Calculated properties

MgAuP (P63/mmc) by MACE-MPA-0 (machine-learned potential) => lowest optical phonon at the zone centre (negative if imaginary) -60.41 cm⁻¹
rhombohedral Hg<sub>2</sub>CdMgSe<sub>4</sub> (R3m) by PBEsol => lowest optical phonon at the zone centre (negative if imaginary) 19.85 cm⁻¹
rhombohedral potassium hexafluoroantimonate(V) (KSbF<sub>6</sub>) (R-3), at the lattice parameters of KUF<sub>6</sub> by HSE06 => lowest optical phonon at the zone centre (negative if imaginary) 13.63 cm⁻¹
tetragonal ordered Hg<sub>0.25</sub>Zn<sub>0.75</sub>Se (P-4m2) by r²SCAN => lowest optical phonon at the zone centre (negative if imaginary) 26.71 cm⁻¹
orthorhombic carbon dioxide (CO<sub>2</sub>) (Pbcn), external pressure of 1.5 GPa by rVV10 => lowest optical phonon at the zone centre (negative if imaginary) -32.02 cm⁻¹
UIr3B2 (P6/mmm), +1.5% uniaxial strain along [0001] by HSE06 (remark: doubtful) => lowest optical phonon at the zone centre (negative if imaginary) 52.38 cm⁻¹
C26H17F2NO4 (P-1), at 4 GPa by HSE06+D3(BJ) (remark: doubtful: the cell isn't fully relaxed) => lowest optical phonon at the zone centre (negative if imaginary) 37.48 cm⁻¹
tetragonal AgZrSc<sub>4</sub> (P4/mmm) by PBEsol => lowest optical phonon at the zone centre (negative if imaginary) 63.05 cm⁻¹
hexagonal AlCoPt (P-62m) by PBEsol => lowest optical phonon at the zone centre (negative if imaginary) 67.44 cm⁻¹
rhombohedral CuSr<sub>2</sub>O<sub>2</sub>I (R-3m) by PBEsol => lowest optical phonon at the zone centre (negative if imaginary) 54.30 cm⁻¹, mean electronic relative permittivity 4.220, long-wavelength refractive index (mean over directions) 2.054, birefringence (extraordinary less ordinary index) -0.055
rhombohedral sodium zinc fluoride (NaZnF<sub>3</sub>) (R3c) by PET-MAD-S 1.6 (machine-learned potential) => lowest optical phonon at the zone centre (negative if imaginary) 123.6 cm⁻¹
Pd4In3Sn2 (C2/m) by PET-OMat-S (machine-learned potential) => lowest optical phonon at the zone centre (negative if imaginary) 34.43 cm⁻¹